First-principles data

At the binary-encounter-Bethe (BEB) theory on Hartree-Fock orbitals with an ωB97M-V threshold level, gaseous PO2Cl (name: chlorodioxophosphorus) (remark: not checked against measurements) shows a maximum total electron-impact ionization cross section of 7.40 Å² and an electron energy at which the ionization cross section peaks of 90 eV.
At the GGA-PBEsol level, the band of the Si-N stretch of NH2 bonded to Si (mixed with the motion of the slab's own bonds; one mode per cell) at the reacting site before the step N-H* + SiMe3(NMe2) → N-SiMe3* + HNMe2 on α-cristobalite SiO2(101) with 4.9 NH2 per nm² (1.6 nm² cell) (remark: not checked against measurements; one of several forms of this termination; rough, from few k-points) shows an in-plane IR intensity per cell (x + y) of 38 km/mol.
According to r2SCAN+rVV10, wurtzite-type AlN with Sc substituting 33.3% of the cations in c-axis-oriented columns (Al₃₂Sc₁₆N₄₈ cell at its equilibrium lattice parameters) has a cell volume normalized per cation site of 23.02 Å^3, a c/a lattice parameter ratio of 1.536 and a mean wurtzite internal parameter u of 0.3942.
According to PBEsol on HSE06 geometries, interstitial O in 4H-SiC (P63mc) (4H polytype, charge +1, spin 1/2, about Cs symmetry, nucleus: Si with 1 O at 1.76 Å and 3 C at 1.83 to 1.86 Å, 2.55 Å from the atom with the most spin, mean of 2 alike) (remark: the isotropic part lacks core polarization) has a Fermi-contact hyperfine coupling a for silicon-29 of -25.9 MHz and a silicon-29 dipolar hyperfine coupling constant (A∥ − A_iso)/2 of -1.81 MHz.
At the DD-PBE0 on r2SCAN geometries level, In interstitial in a-SiBCN with 8% H (+3 charge state, Fermi level at the middle of the gap, averaged over supercells using the most stable site in each) (remark: not checked against measurements; the glass is a bond-switching model; the guest binds to a flaw of the glass in some cells; the glass settled further in some cells) shows a formation energy with μ_In set to the energy of an isolated In atom of -0.21 eV.
At the transition-state theory on r2SCAN+rVV10 level, the reaction [C2H6N]* + HfCl4 → Cl* + [C2H6N]HfCl3* at a full inhibitor layer of (dimethylamino)trimethylsilane (bound by SiMe3(NMe2) → SiC3H9* + C2H6N*; 0.8 per nm²) on pristine amorphous HfO₂ (in-plane cell area 1.19 nm², pressure of the gas 10 Pa) (remark: not checked against measurements; a higher saddle may lie on the way; an upper limit; in the adsorbed product the ligand only bridges to the surface; one patch of a glass that a learned potential made; other bonds change too; with estimated vibrations) shows a lg(r_net / s⁻¹) per site, competing pathways excluded, T = 150 °C of 4.2, a lg(r_net / s⁻¹) per site, competing pathways excluded, T = 250 °C of 4.1 and a lg(r_net / s⁻¹) per site, competing pathways excluded, T = 350 °C of 4.1.
At the RPBE level, the (10-17)[1-210] symmetric tilt grain boundary in hcp Ru (remark: not checked against measurements) shows a work of separation of 3.80 J m-2.
At the r2SCAN+rVV10 level, restructured clean β-Ga₂O₃(010) after a surface uptake of 7.3 HCl nm⁻² (1.37 nm² surface cell) (remark: a rebuilt layer, which a real surface needn't reach) shows an average Bader atomic charge before the modification, for lifted surface Ga bonded to 3 of the added Cl of 1.88 e, a ⟨q_Bader⟩ after modification, lifted surface Ga bonded to 3 added Cl of 1.72 e, an average length of the intact Ga–O back bonds before surface modification (lifted surface Ga bonded to 3 added Cl) of 1.829 Å and an average post-modification Ga–O bond distance over the unbroken backbonds of lifted surface Ga coordinated to 3 added Cl of 1.937 Å.
At the GGA-PBEsol level, Al randomly substituted for Mo in Mo₂N (No. 141) (9% of Mo sites, equivalent to 6.2 per 100 total lattice sites) (remark: the perfect host distorts too; even the perfect host changes shape in PBEsol, so it may not keep this structure) shows a density of 9.10 g/cm^3 and a ΔV/V_0 vs. the defect-free crystal with equal site count (uncertainty ≥ 0.5 percentage points) of -1.3 %.
According to GGA-PBEsol, anatase TiO2 with 1 Zn for Ti and 1 O vacancy in 12 formula units (lowest arrangement found, stress-free, space group Cm, the ideal anatase cell's axes a ≤ b, single domain at 0 K and fixed strain) (remark: the same calculation in r2SCAN+rVV10 missed its lab check) has a dielectric constant along b between fields of ±1 MV/cm of 50.3, a b-axis induced polarization at E = 1 MV/cm (stiffer bias polarity) of 4.36 μC/cm2, an ESD at 1 MV/cm along b (stiffer bias polarity) of 2.17 J/cm³, a ΔP_b from 0 to 1 MV/cm (E ∥ b, softer sense) of 4.38 μC/cm2 and an energy storage density at 1 MV/cm along b, in the softer direction of 2.18 J/cm³.
At the LAK on r2SCAN geometries level, a Ga atom (neighbours O at 1.83, 1.91 and 2.01 Å; nearest metal Ga at 2.72 Å; 1.63 Å from the defect) with the most spin in its sphere at an O vacancy (charge +1; the missing O was bonded to 2 Ga and 1 Zn; nearest metals Ga at 1.6 Å, Ga at 1.8 Å, Zn at 2.5 Å, Ga at 3.0 Å and Zn at 3.3 Å) in amorphous Ga-Zn oxide (Ga:Zn = 1:1) (remark: a learned potential made the glass; this form is never the stable one in HSE06) shows a s contribution to the local spin moment in the PAW sphere of 0.111 electrons, a n_p↑ − n_p↓ within the atomic PAW sphere of 0.093 electrons and a d spin density integrated over the atom's PAW sphere of 0.007 electrons.
At the scalar-relativistic ωB97M-V level, the krypton–iodine neutral-atom pair in isolation (lowest state found, impact parameter b = 0, vs. E_cm) (remark: not checked against measurements) shows a r_min at 1000 eV of 0.693 Å and a r_min at 3000 eV of 0.4855 Å.